First-principles data

1. amorphous-phase HfSiO4, reaction Hf-O + HBr → Hf-Br + H-O of one molecule with one Hf-O bond, one site picked for a low-lying product, d(Hf–O) = 1.95 Å, ∠Hf–O–Hf = 107°, attacked Hf bound to 6 O, leaving O to 2 Hf: PBE0-D3(BJ) on r2SCAN+rVV10 geometries (remark: a learned potential made the glass; the molecule splits at another bond first; the attacked bond doesn't fully break) computed product-state energy gap of the cell at the Gamma point 5.90 eV
2. amorphous-phase Ta2O5, reaction Ta-O + CH3OH → Ta-OCH3 + H-O of one molecule with one Ta-O bond, for cleavage of one 1.9 Å bond selected for a low transition-state energy, where the attacked Ta has 6 O neighbors and the departing O has 2 Ta neighbors, with an Ta–O–Ta angle of 130°: r2SCAN+rVV10 (remark: a learned potential made the glass; the attacked bond doesn't fully break) computed E_g (Γ point, TS) 3.69 eV, computed product-state energy gap of the cell at the Gamma point 3.50 eV
3. amorphous-phase Na2Si2O5, reaction Na-O + H2 → Na-H + H-O of one molecule with one Na-O bond, for cleavage of one typical Na–O bond of length 2.24 Å, Na center bound to 5 O, departing O bound to 1 Si and 3 Na, angles at O of 86°, 116° and 120° to the bond: PBE0-D3(BJ) on r2SCAN+rVV10 geometries (remark: a learned potential made the glass; the attacked bond doesn't fully break) computed E_g (Γ point, TS) 5.96 eV, computed product-state energy gap of the cell at the Gamma point 4.98 eV
4. borophosphosilicate glass (BPSG) with 3 B and 2 P atoms per 14 Si atoms (Si28B6P4O75 cell), reaction P-O + HBr → P-Br + H-O of one molecule with one P-O bond, one bond, 1.58 Å, low-TS and low-product site, attacked P: 4 O, leaving O: 1 P, 1 Si, at 137° to the bond: r2SCAN+rVV10 (remark: the glass is a bond-switching model; the highest of 2 saddles; a higher saddle may lie on the way) computed E_g (Γ point, TS) 5.17 eV
5. hydrogenated amorphous silicon-carbon alloy (a-SiC:H) with 42 at.% H (model composition Si40C44H60), reaction Si-CH3 + H2S → Si-SH + CH4 of one molecule with one Si-CH3 bond, for cleavage of one typical Si–C bond of length 1.86 Å, Si center bound to 4 C, departing C bound to 3 H and 1 Si, angles at C of 107°, 113° and 114° to the bond: PBE0-D3(BJ) on r2SCAN+rVV10 geometries (remark: the glass is a bond-switching model; the highest of 2 saddles) computed E_g (Γ point, TS) 2.04 eV